Computed values

pristine tantalum (110) substrate, B atom (in BH2; bonded to 2 H, and to 4 Ta of the surface) of the adsorbed product of the step BH3 → BH2* + H*, areal coverage of 0.81 per square nanometer; r²SCAN ΔSCF on r²SCAN+rVV10 geometries (remark: not checked against measurements; the product may have lower forms); XPS chemical shift of B 1s vs. B bonded to 3 H in BH₃(g) (adsorbate-free surface work function added): -5.33 eV; B 1s binding-energy shift excluding final-state relaxation, with the pre-adsorption surface work function added (reference: B bonded to 3 H in gas-phase BH₃): -0.01 eV; final-state (FS) term of the B 1s CLS (ref. B bound to 3 H in BH₃ gas, adsorbate-free surface WF added): -5.32 eV